Simulation summary

When one Ar atom in a-Zr₂Al₂O₇ (at one cell's bottleneck, in a ring of 4 Al, 1 Zr and 5 O atoms, centred 1.76 Å from the nearest atom of the undisturbed glass, closest contact Ar to O 2.34 Å) is calculated with transition-state theory on r²SCAN+rVV10 (remark: not checked against measurements; a learned potential made the glass; bonds of the glass change; a lower path may be missing; uncertain by an order of magnitude or more; a real film may be far more permeable), the log₁₀ gas permeability in mol·m/(m²·s·Pa), that cell, dilute limit, 25 °C is -108.6, the log₁₀ gas permeability in mol·m/(m²·s·Pa), that cell, dilute limit, 200 °C is -73.8 and the log₁₀ gas permeability in mol·m/(m²·s·Pa), that cell, dilute limit, 400 °C is -56.2.
We ran transition-state theory on r²SCAN on r²SCAN+rVV10 geometries on one HCl molecule in a-GeS₂ (remark: not checked against measurements; a learned potential made the glass; for the intact gas, which may also react with the glass; may be too low, as a cell with no path isn't counted; uncertain by an order of magnitude or more; a real film may be far more permeable; in some cells the top is approximate, as no saddle converged) and found that its common logarithm of the infinite-dilution permeability in mol m⁻¹ s⁻¹ Pa⁻¹ at T = 200 °C (median of 4 supercells) is -22.3 and its common logarithm of the infinite-dilution permeability in mol m⁻¹ s⁻¹ Pa⁻¹ at T = 400 °C (median of 4 supercells) is -20.1.
We ran transition-state theory on r²SCAN+rVV10 on one Ne atom in a-Sc₂O₃ (at one cell's bottleneck, in a ring of 4 Sc and 4 O atoms, centred 1.92 Å from the nearest atom of the undisturbed glass, closest contact Ne to O 2.16 Å) (remark: not checked against measurements; a learned potential made the glass; uncertain by an order of magnitude or more; a real film may be far more permeable) and found that its log₁₀ gas permeability in mol·m/(m²·s·Pa), that cell, dilute limit, 25 °C is -50.6, its log₁₀ gas permeability in mol·m/(m²·s·Pa), that cell, dilute limit, 200 °C is -37.1 and its log₁₀ gas permeability in mol·m/(m²·s·Pa), that cell, dilute limit, 400 °C is -30.3.
When one NO molecule in amorphous As2Se3 is calculated with transition-state theory on PBE0-D3(BJ) on r²SCAN+rVV10 geometries (remark: not checked against measurements; a learned potential made the glass; the search can miss sites where the gas takes an electron or reacts; uncertain by an order of magnitude or more; a real film may be far more permeable; in some cells a lower path may be missing, or what the saddle joins is unconfirmed, or the gas is partly an ion, which semilocal DFT favours, or the gas only turns or shifts at the saddle, or the barrier is only a lower bound for its path), the common logarithm of the infinite-dilution permeability in mol m⁻¹ s⁻¹ Pa⁻¹ at T = 25 °C (median of 5 supercells) is -26.7, the common logarithm of the infinite-dilution permeability in mol m⁻¹ s⁻¹ Pa⁻¹ at T = 200 °C (median of 5 supercells) is -22.6 and the common logarithm of the infinite-dilution permeability in mol m⁻¹ s⁻¹ Pa⁻¹ at T = 400 °C (median of 5 supercells) is -20.5.
We ran transition-state theory on r²SCAN+rVV10 on one Cl2 molecule in amorphous SiO2 of ordinary density, built by bond switching (at one cell's bottleneck, in a ring of 7 Si and 7 O atoms, centred 1.94 Å from the nearest atom of the undisturbed glass, closest contact Cl to O 2.66 Å) (remark: not checked against measurements; the glass is a bond-switching model; may hold only below about 10^4 Pa; uncertain by an order of magnitude or more; a real film may be far more permeable) and found that its log₁₀ gas permeability in mol·m/(m²·s·Pa), that cell, dilute limit, 25 °C is -46.7.
We ran transition-state theory on PBE0-D3(BJ) on r²SCAN+rVV10 geometries on one HF molecule in borosilicate glass (Si₃₀B₈O₇₂ model, Si:B = 15:4) (remark: not checked against measurements; the glass is a bond-switching model; uncertain by an order of magnitude or more; a real film may be far more permeable; in some cells one of the path's saddles is unconfirmed, so the barrier may be too low) and found that its common logarithm of the infinite-dilution permeability in mol m⁻¹ s⁻¹ Pa⁻¹ at T = 200 °C (median of 5 supercells) is -17.0, its common logarithm of the infinite-dilution permeability in mol m⁻¹ s⁻¹ Pa⁻¹ at T = 400 °C (median of 5 supercells) is -16.4 and its common logarithm of the infinite-dilution permeability in mol m⁻¹ s⁻¹ Pa⁻¹ at T = 900 °C (median of 5 supercells) is -15.7.
We ran transition-state theory on r²SCAN+rVV10 on one NH3 molecule in a-TiSi₂O₆ (at one cell's bottleneck, in a ring of 3 Ti, 6 Si and 9 O atoms, centred 2.25 Å from the nearest atom of the undisturbed glass, closest contact H to O 1.79 Å) (remark: not checked against measurements; a learned potential made the glass; bonds of the glass change; may hold only below about 10^-7 Pa; counted from a lower form of the glass; a lower path may be missing; uncertain by an order of magnitude or more; a real film may be far more permeable) and found that its log₁₀ gas permeability in mol·m/(m²·s·Pa), that cell, dilute limit, 25 °C is -22.4.
We ran transition-state theory on r²SCAN+rVV10 on one triplet O2 molecule in a-GeO₂ (at one cell's bottleneck, in a ring of 7 Ge and 7 O atoms, centred 2.33 Å from the nearest atom of the undisturbed glass, closest contact O to O 2.65 Å) (remark: not checked against measurements; a learned potential made the glass; the search can miss sites where the gas takes an electron or reacts; uncertain by an order of magnitude or more; a real film may be far more permeable) and found that its log₁₀ gas permeability in mol·m/(m²·s·Pa), that cell, dilute limit, 25 °C is -19.4, its log₁₀ gas permeability in mol·m/(m²·s·Pa), that cell, dilute limit, 200 °C is -17.8 and its log₁₀ gas permeability in mol·m/(m²·s·Pa), that cell, dilute limit, 400 °C is -16.9.
We ran transition-state theory on r²SCAN+rVV10 on one N2 molecule in amorphous MgAl2O4 (at one cell's bottleneck, in a ring of 3 Al, 2 Mg and 5 O atoms, centred 1.63 Å from the nearest atom of the undisturbed glass, closest contact N to O 2.28 Å) (remark: not checked against measurements; a learned potential made the glass; bonds of the glass change; a lower path may be missing; uncertain by an order of magnitude or more; a real film may be far more permeable) and found that its log₁₀ gas permeability in mol·m/(m²·s·Pa), that cell, dilute limit, 25 °C is -97.6, its log₁₀ gas permeability in mol·m/(m²·s·Pa), that cell, dilute limit, 200 °C is -67.3 and its log₁₀ gas permeability in mol·m/(m²·s·Pa), that cell, dilute limit, 400 °C is -52.0.
When one HF molecule in a-GeSe₂ is calculated with transition-state theory on r²SCAN+rVV10 (remark: not checked against measurements; a learned potential made the glass; may hold only below about 10^4 Pa; uncertain by an order of magnitude or more; a real film may be far more permeable; in some cells a lower path may be missing, or what the saddle joins is unconfirmed, or the top is approximate, as no saddle converged), the common logarithm of the infinite-dilution permeability in mol m⁻¹ s⁻¹ Pa⁻¹ at T = 25 °C (median of 5 supercells) is -15.0.
We ran transition-state theory on r²SCAN+rVV10 on one He atom in a-Y₂O₃ (at one cell's bottleneck, in a ring of 3 Y and 3 O atoms, centred 1.93 Å from the nearest atom of the undisturbed glass, closest contact He to O 2.12 Å) (remark: not checked against measurements; a learned potential made the glass; uncertain by an order of magnitude or more; a real film may be far more permeable) and found that its log₁₀ gas permeability in mol·m/(m²·s·Pa), that cell, dilute limit, 25 °C is -38.2, its log₁₀ gas permeability in mol·m/(m²·s·Pa), that cell, dilute limit, 200 °C is -29.1 and its log₁₀ gas permeability in mol·m/(m²·s·Pa), that cell, dilute limit, 400 °C is -24.5.
When one triplet O2 molecule in a-Ta₂O₅ (at one cell's bottleneck, in a ring of 6 Ta and 6 O atoms, centred 1.8 Å from the nearest atom of the undisturbed glass, closest contact O to O 2.25 Å) is calculated with transition-state theory on r²SCAN+rVV10 (remark: not checked against measurements; a learned potential made the glass; bonds of the glass change; the search can miss sites where the gas takes an electron or reacts; the barrier is only a lower bound for its path; one of the path's saddles is unconfirmed, so the barrier may be too low; a lower path may be missing; uncertain by an order of magnitude or more; a real film may be far more permeable), the log₁₀ gas permeability in mol·m/(m²·s·Pa), that cell, dilute limit, 25 °C is -70.3, the log₁₀ gas permeability in mol·m/(m²·s·Pa), that cell, dilute limit, 200 °C is -50.1 and the log₁₀ gas permeability in mol·m/(m²·s·Pa), that cell, dilute limit, 400 °C is -39.9.
When one H2O molecule in a-CaMgSi₂O₆ (one amorphous cell, at the diffusion path's bottleneck, nearest atom 1.51 Å from its center in the gas-free matrix, minimum penetrant–matrix distance H–O 1.24 Å) is calculated with transition-state theory on r²SCAN+rVV10 (remark: not checked against measurements; a learned potential made the glass; bonds of the glass change; for the intact gas, which may also react with the glass; the gas reacts beyond the saddle; a lower path may be missing; uncertain by an order of magnitude or more; a real film may be far more permeable), the log₁₀ gas permeability in mol·m/(m²·s·Pa), that cell, dilute limit, 200 °C is -24.2, the log₁₀ gas permeability in mol·m/(m²·s·Pa), that cell, dilute limit, 400 °C is -22.0 and the log₁₀ gas permeability in mol·m/(m²·s·Pa), that cell, dilute limit, 900 °C is -19.6.
When one H2 molecule in a-Y₂Si₂O₇ is calculated with transition-state theory on rev-vdW-DF2 on r²SCAN+rVV10 geometries (remark: not checked against measurements; a learned potential made the glass; uncertain by an order of magnitude or more; a real film may be far more permeable; in some cells a lower path may be missing), the common logarithm of the infinite-dilution permeability in mol m⁻¹ s⁻¹ Pa⁻¹ at T = 25 °C (median of 5 supercells) is -40.1, the common logarithm of the infinite-dilution permeability in mol m⁻¹ s⁻¹ Pa⁻¹ at T = 200 °C (median of 5 supercells) is -30.3, the common logarithm of the infinite-dilution permeability in mol m⁻¹ s⁻¹ Pa⁻¹ at T = 400 °C (median of 5 supercells) is -25.3 and the common logarithm of the infinite-dilution permeability in mol m⁻¹ s⁻¹ Pa⁻¹ at T = 900 °C (median of 5 supercells) is -20.2.
When one N2 molecule in a-Al₃O₃N (at one cell's bottleneck, in a ring of 5 Al, 1 N and 4 O atoms, centred 0.92 Å from the nearest atom of the undisturbed glass, closest contact N to O 2.19 Å) is calculated with transition-state theory on r²SCAN+rVV10 (remark: not checked against measurements; a learned potential made the glass; bonds of the glass change; for the intact gas, which may also react with the glass; the gas is partly an ion, which semilocal DFT favours; one of the path's saddles is unconfirmed, so the barrier may be too low; uncertain by an order of magnitude or more; a real film may be far more permeable), the log₁₀ gas permeability in mol·m/(m²·s·Pa), that cell, dilute limit, 25 °C is -87.0, the log₁₀ gas permeability in mol·m/(m²·s·Pa), that cell, dilute limit, 200 °C is -60.7 and the log₁₀ gas permeability in mol·m/(m²·s·Pa), that cell, dilute limit, 400 °C is -47.3.